Calculated properties

## L12 Ni3Ge (space group Pm-3m), at 8 GPa
DFT-PBE results
volume: 11.0 Å³ per atom

## orthorhombic Ba2BiTaO6 (space group Pmm2)
vdW-DF2 results
volume: 19.0 Å³ per atom

## monoclinic ordered Mg0.5Zn0.5SiO3 (space group Cm)
DFT-r2SCAN results
mean distance from the Si site to its first shell of neighbours: 1.761 Å

## trigonal ordered W0.5Mo0.5N (space group P3m1), uniaxially strained by +1% along [11-20]
DFT-PBE results
lattice constant a: 2.938 Å
lattice constant c: 6.340 Å
density: 10.71 g/cm³
mean distance to the nearest neighbour: 1.993 Å
shortest distance from Mo to its first shell of neighbours: 2.002 Å
longest distance from Mo to its first shell of neighbours: 2.062 Å

## WZ AlAs
PET-OMAD-S (machine-learned potential) results
energy relative to the zinc blende structure: 2.61 meV/atom

## Bi2Se (space group P-3m1), +2.4% biaxial strain in the (10-10) plane, other dimensions held
DFT-PBEsol results
remark: doubtful
density of states within about 0.4 eV of the Fermi level: 0.451 states/eV per atom

## orthorhombic HCoSe2 (space group Cmcm), at 10 gigapascals
DFT-r2SCAN results
lattice constant a: 3.441 Å
lattice constant b: 14.90 Å
lattice constant c: 4.653 Å
density: 6.066 g/cm³
mean distance to the nearest neighbour: 2.001 Å
shortest distance from H to its first shell of neighbours: 1.694 Å

## Ba2TiSnO6 (space group Fm-3m)
DFT-PBEsol results
energy of formation: -2.77 eV per atom